Crystal; Symmetry; Case; Theory; Electron work function [eV]; experiment
ε-TaN(10-10) surface; P-62m; 16.5 Å thick film; PBE; 4.00; TaN (phase not stated): work function = 4.3 eV (film, approximate, gate metal)
strontium gold silicide (SrAuSi3); I4mm; (100)-oriented surface, 6.6 Å thick film; PBEsol; 4.01; -